Computed values

When Ba1 Na2 O2 (P3̄m1, No. 164) is calculated with BEEF-vdW (remark: doubtful), the hole effective mass m_h* harmonically averaged over directions is 2.397 m_e. When In2 La2 O2 S1 Se3 (Pmc2₁, No. 26) is calculated with r2SCAN, the hole effective mass m_h* harmonically averaged over directions is 1.342 m_e. We ran LAK on RbKBaSrCl6 (R3) (remark: doubtful) and found that its hole effective mass m_h* harmonically averaged over directions is 5.691 m_e. We ran r2SCAN+D3(BJ) on ordered Mg₀.₅Hg₀.₅SiAs₂ (I4̄, No. 82) and found that its hole effective mass m_h* harmonically averaged over directions is 0.246 m_e. When MgAu2O4 (I41/a) is calculated with r2SCAN+D3(BJ), the hole effective mass m_h* harmonically averaged over directions is 0.889 m_e. When ordered SnS₀.₄Te₀.₆ (Cm, No. 8) is calculated with r2SCAN, the hole effective mass m_h* harmonically averaged over directions is 0.095 m_e. When Cs3RbPd2Te4 (C2) is calculated with r2SCAN, the hole effective mass m_h* harmonically averaged over directions is 0.788 m_e, the highest Γ-point phonon frequency of the simulation cell is 189.3 cm-1 and the ΔE_mix vs. Immm Cs₂PdTe₂ and Immm Rb₂PdTe₂ is 3.280 meV per atom. When ScIn4N5 (I-4m2) is calculated with MS0, the hole effective mass m_h* harmonically averaged over directions is 0.597 m_e. When Pb2 Se4 Sr1 Tl2 (C2/m, No. 12) is calculated with r2SCAN+rVV10, the hole effective mass m_h* harmonically averaged over directions is 0.505 m_e. When Pt1 Se1 Sn1 (Pca2₁, No. 29) is calculated with mBJ, the hole effective mass m_h* harmonically averaged over directions is 0.341 m_e. We ran GAM on Ba3Sr3As2PBr3 (Cm) (remark: doubtful) and found that its hole effective mass m_h* harmonically averaged over directions is 2.250 m_e. When ordered PbS₀.₄Se₀.₄Te₀.₂ (R3m, No. 160) is calculated with r2SCAN+rVV10 (remark: doubtful), the hole effective mass m_h* harmonically averaged over directions is 0.135 m_e. We ran HLE16 on Li2 S1 Se2 Si1 (Cmc2₁, No. 36) and found that its hole effective mass m_h* harmonically averaged over directions is 1.263 m_e. We ran mBJ on ordered CsLiSe₀.₅Te₀.₅ (P4mm, No. 99) and found that its hole effective mass m_h* harmonically averaged over directions is 1.125 m_e. When Cs2AlH5 (P4/mmm) is calculated with PBEsol+D3(BJ), the hole effective mass m_h* harmonically averaged over directions is 1.028 m_e, the G_VRH is 18.43 GPa, the Young's modulus (Voigt–Reuss–Hill average) is 43.68 GPa, the elastic tensor component C11 is 50.07 GPa and the elastic tensor component C12 is -0.49 GPa. When ordered In₀.₅Al₀.₅As₀.₇₅Sb₀.₂₅ (R3m, No. 160) is calculated with LAK (remark: doubtful: the gap is so narrow that the bands may be inverted), the hole effective mass m_h* harmonically averaged over directions is 0.171 m_e. We ran PBEsol+U on ordered Mg₀.₄Zn₀.₆S₀.₆Te₀.₄ (R3m, No. 160) and found that its hole effective mass m_h* harmonically averaged over directions is 0.321 m_e. We ran r2SCAN on Ag2 Au1 F6 Ga1 (C2/m, No. 12) and found that its hole effective mass m_h* harmonically averaged over directions is 2.426 m_e. We ran r2SCAN+D4+SOC on GaAl3AsSb3 (R3m) and found that its hole effective mass m_h* harmonically averaged over directions is 0.136 m_e. When Br1 Cl1 V1 (P3m1, No. 156) is calculated with r2SCAN+D3(BJ) (remark: not the ground state; doubtful), the hole effective mass m_h* harmonically averaged over directions is 3.949 m_e. We ran LDA on C1 F2 Sc2 (P3̄m1, No. 164) (remark: doubtful) and found that its hole effective mass m_h* harmonically averaged over directions is 1.045 m_e. We ran rSCAN on Hg3Te2I2 (I213) and found that its hole effective mass m_h* harmonically averaged over directions is 0.983 m_e. We ran r2SCAN on Au1 O3 Sc1 (Cmmm, No. 65) and found that its hole effective mass m_h* harmonically averaged over directions is 2.072 m_e. We ran LDA on Br2 Cl4 Cs2 Te1 (I4/mmm, No. 139) and found that its hole effective mass m_h* harmonically averaged over directions is 1.569 m_e.